Calculated properties

Compound & Symmetry & Theory & Bulk modulus [GPa] \\
\hline
monoclinic In$_2$GaAl$_3$Sb$_6$ & Cm & PET-MAD-S 1.6 (machine-learned potential) & 47 \\
tetragonal Rb$_2$KAuO & P4/mmm & MACE-MPA-0 (machine-learned potential) & 15 \\